Calculated properties

Calculations on Sr3CaCoO6 in R-3c with r2SCAN+U yield an electron effective mass in the ab plane of 5.2 mₑ and an electron effective mass along [001] of 5.7 mₑ.

With r2SCAN+rVV10, we obtain for Mn2V3Te8 in C2/m a cell volume per atom of 26 Å³/atom.

Calculations on TaMoMn4 in F-43m with r2SCAN yield a lightness (L*) of 80, a CIE 1976 a* coordinate of 0.00, a yellowness (b*) of 1 and a chroma (C*ab) of 1.

Calculations on Mg2In6Bi in C2/m with r2SCAN yield a width of the hyperbolic frequency range of 0.00 eV and a mean imaginary dielectric constant ε₂ due to interband transitions at wavelengths of 800 to 2500 nm of 93.